Simulation summary

DFT-HSE06 gives V3Te4 in P63/m a calculated band gap of 0.00 eV.

DFT-r2SCAN predicts that VFeGa in I4mm has a calculated band gap of 0.00 eV.

DFT-HSE06 predicts that Ba2CaPbF8 in I4/mmm has a calculated band gap of 6.17 eV.

DFT-HSE06 gives RbNaMoS4 in P21/m a calculated band gap of 2.13 eV.